Simulation summary

When Ba3SrNb2O9 (P-3m1, #164) (uniaxially strained by +1% along [11-20]) is calculated with GW (G₀W₀@HSE06), the calculated direct band gap is 5.041 eV.